Simulation summary

Within HSE06, LaIrAl in P-62m (remark: doubtful: it includes the strain energy of another functional's geometry) is found to have an energy of formation of -0.88 eV/atom.

Within r²SCAN+SOC, tetragonal La4Sc in No. 87 is found to have an energy of formation of 0.03 eV/atom.

triclinic Mg2O3S3ScW in No. 1 was studied in HSE06, where its energy of formation equals -1.85 eV/atom.

Within GGA-PBEsol, cubic Ag4NbPt in No. 216 is found to have an energy of formation of 0.32 eV/atom.

trigonal C3Ge4Si in No. 156 was studied in r²SCAN, where its energy of formation equals 0.39 eV/atom.

Within LDA, orthorhombic CdMg3O4 in No. 47 is found to have an energy of formation of -2.54 eV/atom.

Within OFR2, Nb2Ru3Al in Cmmm is found to have an energy of formation of -0.46 eV/atom.

rhombohedral CdIn4O8Zn in No. 160 was studied in GGA-PBEsol, where its energy of formation equals -1.50 eV/atom.

tetragonal O5Sr4Zn in No. 79 was studied in HSE06, where its energy of formation equals -2.41 eV/atom.

orthorhombic MoSiTi in No. 46 was studied in PET-MAD-S 1.6 (machine-learned potential), where its energy of formation equals -0.60 eV/atom.

Within SCAN+rVV10, rhombohedral HS2Ta in No. 160 is found to have an energy of formation of -1.00 eV/atom.

In2HfN2 in R-3m was studied in rVV10, where its energy of formation equals -0.63 eV/atom.

Within HSE06, tetragonal CdPt5 in No. 123 is found to have an energy of formation of -0.15 eV/atom.

Within LDA, orthorhombic Rh3Ru in No. 47 is found to have an energy of formation of 0.02 eV/atom.

W2NbSi6 in Fmmm was studied in HSE06 (remark: doubtful: it includes the strain energy of another functional's geometry), where its energy of formation equals -0.41 eV/atom.

monoclinic AsBr4ISn4 in No. 8 was studied in PET-OMat-S (machine-learned potential), where its energy of formation equals -0.64 eV/atom.